We ran DFT (r2SCAN) on Ti5V3B8C4 (#166) (remark: the magnetic order is undecided) and found that its net magnetic moment is 0.03 μB per atom. We ran DFT (r2SCAN) on Fe9B2As4 (#121) and found that its net magnetic moment is 1.12 μB per atom. When tetragonal Fe3B (#82) is calculated with DFT (r2SCAN), the net magnetic moment is 1.82 μB per atom. We ran DFT (r2SCAN) on InVO4 (Cmcm) and found that its net magnetic moment is 0.00 μB per atom. When LuAgV2O7 (#5) is calculated with hybrid DFT (HSE06), the net magnetic moment is 0.00 μB per atom. When Ga4Al12GeAs15 (R3m) is calculated with DFT (r2SCAN), the net magnetic moment is 0.00 μB per atom. When RaBa(O2)2 (C2/m) is calculated with r2SCAN+rVV10, the net magnetic moment is 0.00 μB per atom. We ran DFT (r2SCAN) on SiC (Pmc21) and found that its net magnetic moment is 0.00 μB per atom.